First-principles data

Sc2HfInC [P4/mmm], +1.5% uniaxial strain along [110], other dimensions held by DFT-r2SCAN (remark: without LO-TO splitting) -> highest phonon wavenumber at q = 0 (without LO–TO splitting) 533 cm-1
1T-titanium disulphide [P-3m1], +2% uniaxial strain along [11-20], other dimensions held by DFT (LDA) (remark: without LO-TO splitting) -> highest phonon wavenumber at q = 0 (without LO–TO splitting) 381 cm-1
K2ZrH6 [P-62m] by DFT-r2SCAN (remark: doubtful: two programs disagree under PBEsol; without LO-TO splitting) -> highest phonon wavenumber at q = 0 (without LO–TO splitting) 1385 cm-1
Rb2SrSnTe4 [I-42m] by PET-MAD-S 1.6 (machine-learned potential) (remark: without LO-TO splitting) -> highest phonon wavenumber at q = 0 (without LO–TO splitting) 177 cm-1
YCuSTe [R-3m] by HSE12 (remark: without LO-TO splitting) -> highest phonon wavenumber at q = 0 (without LO–TO splitting) 298 cm-1
CdZnS2 [P3m1], +2% biaxial strain in the (0001) plane, other dimensions held by DFT-PBEsol (remark: without LO-TO splitting) -> highest phonon wavenumber at q = 0 (without LO–TO splitting) 310 cm-1
InAlPSb [P3m1] by DFT-r2SCAN (remark: without LO-TO splitting) -> highest phonon wavenumber at q = 0 (without LO–TO splitting) 408 cm-1
CaMgZn2In [I-4m2] by DFT (LDA) (remark: doubtful: it relaxed to a cell whose proportions differ from the given one's by over 8%; without LO-TO splitting) -> highest phonon wavenumber at q = 0 (without LO–TO splitting) 259 cm-1
InGaZnO4 [R3m], at 2.5 GPa by DFT-r2SCAN (remark: without LO-TO splitting) -> highest phonon wavenumber at q = 0 (without LO–TO splitting) 661 cm-1
NbMoCo6 [P4/mmm] by MACE-MPA-0 (machine-learned potential) (remark: without LO-TO splitting) -> highest phonon wavenumber at q = 0 (without LO–TO splitting) 212 cm-1
VRh [Cmmm] by DFT-PBEsol (remark: without LO-TO splitting) -> highest phonon wavenumber at q = 0 (without LO–TO splitting) 310 cm-1
V5Ir [Cmmm] by SevenNet-l3i5 (machine-learned potential) (remark: without LO-TO splitting) -> highest phonon wavenumber at q = 0 (without LO–TO splitting) 283 cm-1
Mg4GaSn [P4/mmm] by DFT-PBEsol (remark: without LO-TO splitting) -> highest phonon wavenumber at q = 0 (without LO–TO splitting) 249 cm-1
Al3As2Sb [Imm2], +1.5% biaxial strain in the (010) plane by DFT-r2SCAN (remark: without LO-TO splitting) -> highest phonon wavenumber at q = 0 (without LO–TO splitting) 347 cm-1
NBrCl [P-1], +2.4% biaxial strain in the (100) plane, other dimensions held by rVV10 (remark: without LO-TO splitting) -> highest phonon wavenumber at q = 0 (without LO–TO splitting) 2304 cm-1
GeSi5N8 [F-43m] by DFT-r2SCAN (remark: without LO-TO splitting) -> highest phonon wavenumber at q = 0 (without LO–TO splitting) 989 cm-1